First-principles data

Hf2CoIn (space group P4/mmm), spins ferromagnetic by HSE -> density of states within about 0.4 eV of the Fermi level 0.514 states/eV per atom, spin polarisation near the Fermi level 7.33 %, largest spin moment on one atom 1.649 μB
AgCuBi intermetallic (space group I4/mmm) by GGA-PBEsol (remark: without LO-TO splitting) -> top optical phonon 186 cm-1